When Y3Ru2In (space group P4/mmm) is calculated with PBEsol, the a-axis length is 3.422 Å, the lattice parameter c is 10.87 Å, the theoretical density is 7.612 g/cm^3 and the mean nearest-neighbour distance is 2.955 Å.
We ran r2SCAN on Ru2TaZr (space group P4/mmm) and found that its average volume per atom is 16.5 A^3/atom.